DFT results

[PBE0-D3(BJ)/SMD//B3LYP-D4] Ge-H bond oxidation by H2O2 in water (SiGe cluster model GeH(SiH3)(OH)-H), concerted oxidation with 3 additional explicit waters, etchant concentration 1 mol L⁻¹ (remark: this method missed its lab check): Gibbs energy of the reactant complex relative to the separated reactants (25 °C) = 18.9 kJ/mol, Gibbs energy of the transition state relative to the separated reactants (Ge-O forms, H-O forms, Ge-H breaks, O-O breaks and 4 H transfers, 25 °C) = 126.4 kJ/mol, Gibbs energy of the product complex relative to the separated reactants (25 °C) = -362.4 kJ/mol
[HSE06] N_O with added F near the a-Al2O3/a-InGaZnO4 interface, d_int = 6.5 Å (in a-InGaZnO4, from interface #1) (remark: one site in one model; includes a wider rearrangement of the stack; not checked against measurements): binding energy (positive if bound) relative to interstitial F 6.3 Å into the amorphous InGaZnO4 (Fermi level at the CBM of amorphous InGaZnO4) = -0.19 eV
[r2SCAN with semicore states] amorphous InGaZnO4 of low density (5.53 g/cm³), In atom (bonded to 6 O at 2.07 to 2.49 Å), defect-free, quenched sample 2 (remark: such values missed their lab check, which had only other elements; a learned potential made the glass): quadrupole coupling C_Q of ¹¹⁵In = -212 MHz
[RPBE//rev-vdW-DF2] CH3NH adsorbed on Co/Si-terminated CoSi(100) (remark: the same calculation in rev-vdW-DF2 missed its lab check): formation energy (against CH4(g), NH3(g) and H2(g)) = 0.64 eV
[HSE06-D3(BJ)//r2SCAN+rVV10] amorphous HfO2 with no terminating surface groups, reaction [C4H9S]* + MoO2Cl2 → Cl* + [C4H9S]MoO2Cl at a full inhibitor layer of butanethiol (bound by BuSH → C4H9S* + H*; 0.8 per nm²), surface cell area 1.19 nm² (remark: not checked against measurements; in the adsorbed product the ligand only bridges to the surface; one patch of a glass that a learned potential made): reaction energy (from the separated reactants to the adsorbed products) = -1.88 eV
[HSE06 (partly with r2SCAN force constants) + T-matrix and Boltzmann transport] periclase (MgO), Al at an interstitial site, 1×10²⁰ cm⁻³ of defects in the +3 charge state, neglecting phonon-carrier scattering (remark: the same calculation in r2SCAN missed its lab check on dopants that give free carriers; the defect's scattering is probably a little low): lattice thermal conductivity at 200 K = 42.8 W/(m K), lattice thermal conductivity at 400 K = 25.6 W/(m K), lattice thermal conductivity at 600 K = 18.1 W/(m K)
[HSE06] diamond cubic Si (Fd-3m), Ag on Si's site next to interstitial H, net spin 1 μB at charge +1 and 2 μB at charge 0 (remark: the spin is unsure): transition level above valence band (+1/0) = 0.20 eV, transition level below conduction band (+1/0) = 0.94 eV
[LAK on r2SCAN geometries] amorphous InGaZnO_x (In/Ga/Zn molar ratio 1/1/2), O vacancy (charge +1; the missing O was bonded to 1 In and 2 Ga; nearest metals Ga at 1.8 Å, In at 2.3 Å, Ga at 3.0 Å, Zn at 3.1 Å and Ga at 3.4 Å) (remark: not checked against measurements; a learned potential made the glass; it may ionize in a larger cell; this form is never the stable one in HSE06): standard deviation of the whole ESR pattern from In, Ga and H hyperfine splittings = 115.9 mT, standard deviation of the whole ESR pattern from In, Ga and H hyperfine splittings (without the nucleus that adds most) = 57.7 mT, participation ratio of the spin (as a share of a cell of about 160 atoms) = 0.065